First-principles data

Formula & Case & Functional & Remark & Core-level shift (CLS) of O 1s, after addition of the surface's pre-adsorption work function, with respect to O bound to C in the free hexacarbonylmolybdenum(0) molecule [eV] & Final-state (screening) part of the O 1s shift (relative to O bonded to C in gaseous hexacarbonylmolybdenum, after adding the adsorbate-free surface's work function) [eV] \\
\hline
bare Pd(111) & O atom (in C5MoO5; bonded to C; O-C 1.14 Å) of reacted Mo(CO)6 (split into C5MoO5 (on Pd) and CO (on Pd)), coverage 0.95 per nm² & r2SCAN ΔSCF on r2SCAN+rVV10 geometries & not checked against measurements; other products may be lower; a charge-transfer final state, so the main line may lie higher & -2.31 & -2.38 \\